First-principles data

Compound & System & Method & Remark & Partial charge of the reacting Hf atom at the transition state from Bader analysis [e] & Partial charge of the reacting O atom at the transition state from Bader analysis [e] & Partial charge of the reacting S atom at the transition state from Bader analysis [e] & Partial charge of the reacting H atom at the transition state from Bader analysis [e] \\
\hline
amorphous HfO$_{2}$ with 6.7 OH/nm² & reaction PhSH → SPh* + H* (by S-H scission; PhSH = benzenethiol), supercell area of 1.19 nm² & r²SCAN+rVV10 & one patch of a glass that a learned potential made & 2.70 & -1.23 & -0.35 & 0.41 \\